Computed values

| compound | space group | case | theory | result |
|---|---|---|---|---|
| Sr2SiP4 | I-42d | - | r2SCAN | density 3.24 g/cm³; energy above competing phases 2 meV/atom; cohesive energy 4.02 eV/atom |
| SrGaSiH | P3m1 | - | r2SCANh | magnetic moment 0.00 μB per atom |
| Na2Sr(OH)2S·6H2O | Pm | - | r2SCAN+rVV10 | density 2.09 g/cm³; energy above competing phases 47 meV/atom; cohesive energy 3.67 eV/atom |
| Y2Pt3Si | P-1 | compare: mixture | LDA against the same mixture | energy in LDA above the mixture of its competing phases 45 meV per atom |
| CsRhPtAs2 | I-4m2 | - | r2SCAN | magnetic moment 0.00 μB per atom |
| Ti3B5C | P-62m | - | PBE | bulk modulus 260 GPa |
| LiMnVO5 | P-1 | - | PBEsol | volume 12.0 Å³ per atom |
| Ni2HgBi2Sb | P63/mmc | non-spin-polarized | r2SCAN | formation energy -0.05 eV per atom |
| Sc5Ta3N6 | R-3m | - | r2SCAN | density 8.24 g/cm³; energy above competing phases 21 meV/atom; cohesive energy 6.94 eV/atom; states at Fermi level 0.19 per eV per atom |
| LuCoGaGe | Cmcm | - | r2SCAN | magnetic moment 0.00 μB per atom |
| Ca3Ga2P4 | C2/c | - | HSE06 | calculated least direct gap 1.79 eV |
| Li2BaF4 | P4/nbm | - | r2SCAN | magnetic moment 0.00 μB per atom |